BaInPdCd (space group R3m) | HSE06 | lowest q = 0 optical phonon frequency ν_opt (minus sign if imaginary) 60.20 cm⁻¹
SnSiS₂Se₂ (space group C2, No. 5) | GGA-PBEsol | lowest q = 0 optical phonon frequency ν_opt (minus sign if imaginary) 49.28 cm⁻¹ | average high-frequency dielectric constant 6.770 | isotropic average of the lattice thermal conductivity tensor at 300 K 2.151 W/(m K) | isotropic average of the lattice thermal conductivity tensor at 300 K in the absence of isotopic disorder 2.187 W/(m K) | long-wavelength index of refraction (isotropic average) 2.602
AlK₂LiCl₆ (space group Fm3̄m, No. 225) | SevenNet-0 (machine-learned potential) | lowest q = 0 optical phonon frequency ν_opt (minus sign if imaginary) 32.99 cm⁻¹
Ca₂BaAs₂ (space group P3̄m1, No. 164), at the lattice parameters of BaCa₂P₂ | GGA-PBEsol | lowest q = 0 optical phonon frequency ν_opt (minus sign if imaginary) 87.21 cm⁻¹